DFT results

With r2SCAN+U and HSE06, we obtain for ZrVO4 [P2/c] a static dielectric constant of 24.8.
With r2SCAN, we obtain for Ca4Ti3SnSi4O20 [P-1] a static dielectric constant of 20.5.